* V2SiO4 (space group Pnma), (110) surface, ending in 2 O over SiO, O, V and 2 V, from the bulk band edges: r2SCAN+U ionization energy 4.7 eV
* BaSrTi2O6 (space group No. 123), (1 0 0) facet, top layer BaSrO2, then Ti2O4, from the bulk band edges: HSE ionization energy 4.0 eV
* KNaMoO2F4 (space group No. 129), (0 0 1) facet, top layer O, then Na, from the bulk band edges: HSE ionization energy 9.0 eV
* cotunnite-type CaH2 (space group Pnma), (001) surface, ending in H over Ca, from the bulk band edges: r²SCAN ionization energy 4.8 eV
* SeO2 (space group No. 19), (0 0 1) facet, top layer O, then Se, from the bulk band edges: HSE ionization energy 9.3 eV
* wurtzstannite Cu2ZnSnS4, (0 1 0) facet, top layer 2 S, then 2 Cu, from the bulk band edges: r²SCAN ionization energy 5.1 eV; vs experimental value: Cu2ZnSnS4 (I-4): ionisation energy = 5.28 eV (single crystal, XPS)
* CaCoN (space group No. 131), (1 0 0) facet, top layer Co2N, then Ca2N, from the bulk band edges: HSE ionization energy 4.8 eV
* SrVN2 (space group No. 14), (0 0 1) facet, top layer Sr, then N, from the bulk band edges: HSE ionization energy 2.8 eV